First-principles data

r2SCAN+rVV10 gives La4Au3Sb8 in P-4m2 an E_f of -0.91 eV/atom.
r²SCAN gives intermetallic Sr3Ag4Sn4 in Immm, #71 a volume of 27.8 Å3/atom.
r²SCAN gives intermetallic Mg4Pt2Au in R-3m, #166 a total DOS at the Fermi energy calculated with SOC of 0.33 per eV per atom.
r²SCAN gives the 193Ir Mössbauer spectrum of Ca2Ir3PtGe4 in P-4m2 a mean isomer shift δ with respect to metallic iridium of 0.40 mm/s.